First-principles data

Crystal & Symmetry & Theory & Result \\
\hline
AlGaCu & P4/nmm & r2SCAN meta-GGA & electrons per atom (filled shells, Al 3p) 2.2; band centre from the Fermi level (filled shells, Al 3p) -3.73 eV \\
WCrPt6 & P4/mmm & r2SCAN meta-GGA & electrons per atom (filled shells, W 5d) 4.7; band centre from the Fermi level (filled shells, W 5d) -4.13 eV; electrons per atom (filled shells, Cr 3d) 4.9; band centre from the Fermi level (filled shells, Cr 3d) -1.79 eV; electrons per atom (filled shells, Pt 5d) 8.9; band centre from the Fermi level (filled shells, Pt 5d) -3.97 eV \\
KH$_{3}$FPO$_{4}$ & P2$_{1}$/c & r2SCAN meta-GGA & electrons per atom (filled shells, K 3p) 6.0; band centre from the valence band top (filled shells, K 3p) -10.31 eV; electrons per atom (filled shells, H 1s) 0.3; band centre from the valence band top (filled shells, H 1s) -6.82 eV; electrons per atom (filled shells, P 3p) 1.1; band centre from the valence band top (filled shells, P 3p) -4.85 eV \\
Co$_{3}$Zr$_{4}$ & C2/m & r2SCAN meta-GGA & electrons per atom (filled shells, Zr 4d) 3.1; band centre from the Fermi level (filled shells, Zr 4d) -2.07 eV; electrons per atom (filled shells, Co 3d) 7.9; band centre from the Fermi level (filled shells, Co 3d) -2.03 eV \\
AlGa$_{2}$Zn$_{6}$ & C2/m & r2SCAN meta-GGA & electrons per atom (filled shells, Al 3p) 2.6; band centre from the Fermi level (filled shells, Al 3p) -4.28 eV \\
Na4Yb2GeP4 & Cc & r2SCAN meta-GGA & electrons per atom (filled shells, Yb 5d) 1.7; electrons per atom (filled shells, Yb 4f) 13.8; band centre from the Fermi level (filled shells, Yb 4f) -0.21 eV; electrons per atom (filled shells, Ge 4s) 1.2; band centre from the Fermi level (filled shells, Ge 4s) -10.65 eV; electrons per atom (filled shells, Ge 4p) 2.4 \\
SnPbFr & P4/nmm & r2SCAN meta-GGA & electrons per atom (filled shells, Sn 5p) 2.9; band centre from the Fermi level (filled shells, Sn 5p) -1.93 eV \\
Ca$_{6}$As$_{2}$PI$_{3}$ & C2/m & r²SCAN+rVV10 & electrons per atom (filled shells, I 5p) 5.7; band centre from the valence band top (filled shells, I 5p) -3.69 eV \\
AlGa$_{3}$Pd$_{4}$ & R3 & r2SCAN meta-GGA & electrons per atom (filled shells, Al 3p) 2.0; band centre from the Fermi level (filled shells, Al 3p) -4.02 eV \\
Sn$_{2}$ZrSc$_{3}$C$_{2}$ & P3m1 & r2SCAN meta-GGA & electrons per atom (filled shells, Sc 3d) 1.7; electrons per atom (filled shells, Zr 4d) 2.9; electrons per atom (filled shells, Sn 5s) 1.5; band centre from the Fermi level (filled shells, Sn 5s) -7.20 eV; electrons per atom (filled shells, Sn 5p) 2.9; band centre from the Fermi level (filled shells, Sn 5p) -2.50 eV \\
Ir$_{2}$RhMgSc$_{4}$ & R$\bar{3}$m & r2SCAN meta-GGA & electrons per atom (filled shells, Sc 3d) 1.9; band centre from the Fermi level (filled shells, Sc 3d) -2.40 eV; electrons per atom (filled shells, Rh 4d) 8.4; band centre from the Fermi level (filled shells, Rh 4d) -2.81 eV; electrons per atom (filled shells, Ir 5d) 8.1; band centre from the Fermi level (filled shells, Ir 5d) -2.92 eV \\
CdBi$_{4}$Se$_{7}$ & P$\bar{3}$m1 & r²SCAN+rVV10 & electrons per atom (filled shells, Bi 6s) 2.0; band centre from the valence band top (filled shells, Bi 6s) -10.47 eV; electrons per atom (filled shells, Bi 6p) 2.3; electrons per atom (filled shells, Cd 4d) 10; band centre from the valence band top (filled shells, Cd 4d) -8.44 eV; electrons per atom (filled shells, Se 4p) 4.6 \\